Computed values

B2 cobalt monosilicide by r2SCAN+SOC → spin magnetization 0.52 T
Rb3IrH6 (#225) by r²SCAN → Ir–H nearest-neighbor distance 1.67 angstrom, Rb–H nearest-neighbor distance 2.67 angstrom
Pd2PtSn (F-43m) by r²SCAN → mean Bader basin volume V_Bader of Pd 15.6 Å3, mean Bader basin volume V_Bader of Pt 18.7 Å3, mean Bader basin volume V_Bader of Sn 15.0 Å3
Ho6RhBi2 (P-62m) by r2SCAN+rVV10 → μ_net without 4f moments 3.13 μB per formula unit, magnetization μ₀M without 4f moments 0.15 T, percentage spin polarisation at EF without 4f moments 6
CuAlBr2Cl2 (#5) by r2SCAN+SOC → SOC-induced valence-band spin splitting 0.00 meV, coefficient α of the SOC-induced valence-band spin splitting 0.07 eV Å, CB spin splitting 0.00 meV
CuNiSnS4 (#74), 119Sn Mössbauer resonance by r²SCAN → chemical isomer shift of tin relative to SnO2 or CaSnO3 1.28 mm/s, quadrupolar splitting for Sn 0.40 mm/s, principal component of the electric field gradient at the tin site -4.79 ×10²¹ V/m², η of the EFG at Sn 0.05
CoPtTeO6 (#102) by HSE06 → calculated band-gap energy 1.68 eV
AlC3NH8Cl2 (#2) by r2SCAN+rVV10 → me* at 26° from [110] 0.75 m_e, me* at 12° from [1−10] 0.85 m_e, electron effective mass at 2° from the c axis 3.8 m_e